DFT results

thallium indium iodide TlIn4I5 [Immm], (100)-oriented surface, 9.6 Å slab by WC => IP 4.86 eV
titanium tungsten nitride Ti2W3N5 [P-6m2], neutral Va_N defect (site 3 of 3), simulation box of 40 atoms by PBEsol => DOS near E_F (about ±0.4 eV) 0.361 states/eV per atom
willemite-II silicon nitride, neutral Va_Si defect, 28-atom simulation cell, N-rich chemical potentials by PBEsol => formation energy E_f 8.19 eV
NiB (nickel monoboride) [Cmcm], F_B defect, 1 out of 12 by r2SCAN-L => DOS near E_F (about ±0.4 eV) 0.370 states/eV per atom
ordered Ta0.5Nb0.5As2 [P1] by r2SCAN => G_Hill 101.1 GPa, VRH Young's modulus 244.0 GPa, VRH Poisson's ratio 0.207, polycrystalline longitudinal sound velocity 5.591 km s⁻¹, v_t (polycrystal) 3.398 km s⁻¹, θ_D^el 425.4 K
AlB2As3 [I-4m2], Ge_Al defect, 1 out of 9 by MS0 (remark: doubtful: it includes the strain energy of another functional's geometry) => substitution energy E_sub 1.93 eV
zirconium cobalt germanide ZrCo4Ge6 [I-42m], (001)-oriented surface, 12.8 Å slab by r2SCAN+rVV10 => workfunction 5.13 eV
Sc2AsPO8 [Amm2] by SevenNet-l3i5 (machine-learned potential) => G_Hill 48.85 GPa, VRH Young's modulus 121.7 GPa, max. Γ phonon freq. (computed cell) 1052 cm⁻¹, ΔH_mix relative to ScPO4 (Cmcm) and ScAsO4 (Cmcm) 6.216 meV per atom, VRH Poisson's ratio 0.245, polycrystalline longitudinal sound velocity 6.428 km s⁻¹